Computed values

pristine W(110), C atom (bonded to 2 H and 2 C, and to W of the surface) of intact adsorbed butanal, θ = 0.88 nm⁻² | r2SCAN ΔSCF on r2SCAN+rVV10 geometries (remark: its lab check passed, but had no case like this) | E_B(C 1s) (E_F = 0, calibrated to one experimental line): 285.14 eV
beta-Si3N4 (0001) (clean surface), C atom (bonded to 2 F and C, and to Si of the surface) of intact adsorbed hexafluorobutadiene, θ = 0.67 nm⁻² | PBEsol ΔSCF on r2SCAN+rVV10 geometries (remark: its lab check passed, but had no case like this; the surface is metastable, as it has a lower form; at best metastable, as a reacted form is lower) | binding energy E_b of the carbon 1s level with respect to the vacuum level of the surface without adsorbates (calibrated to one measured line): 294.20 eV
pristine Mo(110), C atom (bonded to 3 H and N; one of 4 alike) of intact adsorbed W(NtBu)2(NMe2)2, θ = 0.65 nm⁻² | RPBE ΔSCF on r2SCAN+rVV10 geometries (remark: its lab check passed, but had no case like this; partly dissociated, with a bond stretched by over 18%; at best metastable, as a reacted form is lower) | E_B(C 1s) (E_F = 0, calibrated to one experimental line): 285.24 eV
amorphous Al2O3 surface with F at an areal density of 7.2 atoms/nm², C atom (bonded to 3 H and Si; C-Si 1.87 Å) of intact adsorbed SiMe2(NMe2)2, θ = 0.90 nm⁻² | r2SCAN ΔSCF on r2SCAN+rVV10 geometries (remark: its lab check passed, but had no case like this; one small patch, and a learned potential made the glass; the surface is metastable, as it has a lower form) | binding energy E_b of the carbon 1s level with respect to the vacuum level of the surface without adsorbates (calibrated to one measured line): 291.72 eV
α-cristobalite SiO2 (101) with silanol number α_OH = 4.9 nm⁻² (single silanols), C atom (in C8H17CoN2; bonded to H, N and 2 C; one of 2 alike) of the adsorbed product of the step O-H* + Co(iPr-amd)2 → O-Co(iPr-amd)* + HiPr-amd (iPr-amd = N,N'-diisopropylacetamidinato), θ = 0.61 nm⁻² | PBEsol ΔSCF on r2SCAN+rVV10 geometries (remark: its lab check passed, but had no case like this; the product may have lower forms) | binding energy E_b of the carbon 1s level with respect to the vacuum level of the surface without adsorbates (calibrated to one measured line): 291.09 eV
hydroxylated monoclinic ZrO2(-111), with 4.5 bridging OH per nm², C atom (bonded to 3 F and C) of intact adsorbed CF3COOH, coverage 0.75 per nm² | r2SCAN ΔSCF on r2SCAN+rVV10 geometries (remark: its lab check passed, but had no case like this; at best metastable, as a reacted form is lower; a bond of the surface opens) | binding energy E_b of the carbon 1s level with respect to the vacuum level of the surface without adsorbates (calibrated to one measured line): 296.78 eV
clean m-HfO2(-111), C atom (bonded to O, and to Hf of the surface) of intact adsorbed CO, θ = 0.76 nm⁻² | r2SCAN ΔSCF on r2SCAN+rVV10 geometries (remark: its lab check passed, but had no case like this; less sure, as electrons probably drifted into a level that the hole pulls down) | binding energy E_b of the carbon 1s level with respect to the vacuum level of the surface without adsorbates (calibrated to one measured line): 294.10 eV
hydrogen-passivated Si(100)-2×1 surface with a single H on every dimer atom, C atom (in C5H7NiO2; bonded to O and 2 C; one of 2 alike) of the adsorbed product of the step Si-H* + Ni(acac)2 → Si-Ni(acac)* + Hacac, θ = 0.85 nm⁻² | PBEsol ΔSCF on r2SCAN+rVV10 geometries (remark: its lab check passed, but had no case like this; the product may have lower forms; less sure, as electrons probably drifted into a level that the hole pulls down) | binding energy E_b of the carbon 1s level with respect to the vacuum level of the surface without adsorbates (calibrated to one measured line): 290.70 eV